1. Rb₄BeAs₂ (space group R3̄m, No. 166): r²SCAN+D3(BJ) electron band mass 0.29 m₀
2. CaSnN₂ (space group I4̄2d, No. 122): r2SCAN electron band mass 0.27 m₀
3. Fr2Li3Cl5 (space group C2/m): r2SCAN electron band mass 0.41 m₀
4. Ca₃BeN₂O (space group P4/mmm, No. 123): HSE06 electron band mass 0.37 m₀
5. InGa₄Al₃N₈ (space group R3m, No. 160): HSE06 electron band mass 0.29 m₀
6. YVS4 (space group I41/a): r2SCAN electron band mass 1.41 m₀
7. LuScIn2N4 (space group R-3m): r2SCAN electron band mass 0.20 m₀
8. ordered GaP₀.₈As₀.₂ (space group I4̄m2, No. 119): PBEsol (remark: doubtful) electron band mass 0.29 m₀
9. YSc₂InN₄ (space group I4/mmm, No. 139): r2SCAN electron band mass 0.36 m₀
10. Sc3In2GaN6 (space group P3m1): r²SCAN+D3(BJ) electron band mass 0.22 m₀
11. Al6PAs5 (space group C222): r2SCAN electron band mass 0.31 m₀
12. GaAl₃InBAs₆ (space group Cm, No. 8): r2SCAN electron band mass 0.13 m₀
13. MgGa₂PbN₄ (space group I4̄2m, No. 121): TASK electron band mass 0.17 m₀
14. Ba₅RaAs₃I₃ (space group Cm, No. 8): r2SCAN (remark: doubtful) electron band mass 0.46 m₀
15. CsLi2P (space group R-3m): LDA (VWN) electron band mass 0.23 m₀
16. LuHBr₂ (space group P6₃/mmc, No. 194): LDA (remark: doubtful) electron band mass 0.71 m₀